Computed values

We ran DFT-r2SCAN on PdO (Fm-3m) and found that its net moment is 0.0 μB per atom.